Simulation summary

Calculations on AgAlO2 in P63/mmc with r²SCAN+rVV10 yield a formation enthalpy of -2.2 eV/atom.

As measured, PdF2 (Pa-3) has a formation enthalpy of -495 kJ/mol (cubic (fluorite-type)). Calculations on PdF2 in Pa-3 with HSE06 yield a formation enthalpy of -1.4 eV/atom.

With PBE, we obtain for EuTe2 in I4/mcm a formation enthalpy of -1.1 eV/atom.

With r2SCAN, we obtain for Ba2HfO4 in I4/mmm a formation enthalpy of -3.4 eV/atom.

Calculations on HfPtSi in F-43m with PBE yield a formation enthalpy of -1.0 eV/atom.

With r2SCAN, we obtain for Gd2CCl in R-3m a formation enthalpy of -1.3 eV/atom.

Calculations on Y3Co2B2N3 in I4/mmm with r2SCAN yield a formation enthalpy of -1.3 eV/atom.

With r2SCAN, we obtain for NbV2Al in Fm-3m a formation enthalpy of -0.3 eV/atom.

With HSE06, we obtain for LuCu5S4 in P21/m a formation enthalpy of -0.8 eV/atom.

Calculations on LiLaO2 in Pca2_1 with r2SCAN yield a formation enthalpy of -3.0 eV/atom.

Calculations on MnFeO3 in C2 with PBE+U yield a formation enthalpy of -1.7 eV/atom.

With r²SCAN+rVV10, we obtain for RbAu2Br7 in C2 a formation enthalpy of -0.5 eV/atom.

With r2SCAN, we obtain for Ca3Ni9Zn4In2 in Amm2 a formation enthalpy of -0.2 eV/atom.

Calculations on GaMoO3 in R32 with r²SCAN+U yield a formation enthalpy of -2.0 eV/atom.

Calculations on ordered Ga2Se2.5S0.5 in P1 with r2SCAN yield a formation enthalpy of -0.7 eV/atom.

With PBE, we obtain for CsCrF3 in I4/mcm a formation enthalpy of -2.5 eV/atom.